Lu on Hf's site next to W on Hf's site in monoclinic HfO2 (space group P21/c) (charge 0, spin 1/2, about C1 symmetry, nucleus: W with 7 O at 1.92 to 2.22 Å, part of the defect and with the most spin) was studied in DD-PBE0 on HSE06 geometries (remark: transition-metal guests' couplings missed their lab check; the orbital term is left out, and may be large; the isotropic part lacks core polarization), where its anisotropic ¹⁸³W hyperfine coupling constant b (A∥ = a + 2b) equals 36.8 MHz.
A W-for-Hf substitution next to a vacant O site (W_Hf–Vac_O) in ordered Hf0.5Zr0.5O2 (space group #7) (polar orthorhombic phase, Hf and Zr in alternate (001) planes, charge +1, spin 1/2, on the O site with 2 Hf and 2 Zr at a mean 2.19 Å, about C1 symmetry, nucleus: W with 6 O at 1.94 to 2.16 Å, part of the defect and with the most spin) was studied in DD-PBE0 on HSE06 geometries (remark: transition-metal guests' couplings missed their lab check; the orbital term is left out, and may be large; the isotropic part lacks core polarization), where its anisotropic ¹⁸³W hyperfine coupling constant b (A∥ = a + 2b) equals -32.5 MHz.